First-principles data

We ran r2SCAN+rVV10 on interstitial Au in 2H-MoS2 (P63/mmc) (remark: this charge state isn't settled) and found that its Q_Bader(Au), q = -1 is 0.18 e.
When Au on Ge's site in GeSi3 (P-4m2) (an ordered alloy) is calculated with r²SCAN (remark: this charge state isn't settled; may be far off, from a poor partition), the Q_Bader(Au), q = +1 is -1.13 e.
We ran r²SCAN on Au_i in zinc-blende Ge0.5Si0.5 (F-43m) and found that its Q_Bader(Au), q = +1 is -0.72 e and its Q_Bader(Au), q = 0 is -0.76 e.
When Au_Ga in beta-Ga2O3 (C2/m) (Wyckoff position 4i, 6-fold coordinated by O, average bond length 2.00 Å) is calculated with r²SCAN, the Q_Bader(Au), q = +2 is 1.75 e, the Q_Bader(Au), q = +1 is 1.50 e, the Q_Bader(Au), q = -1 is 0.91 e and the Q_Bader(Au), q = -2 is 0.42 e.